Calculated properties

Compound	Symmetry	Method	Effective mass of electrons [m0]
Ba2Mg2OSb2	P63/mmc, No. 194	TASK	0.32
Ca3MgSe4	Imm2, No. 44	LDA	0.26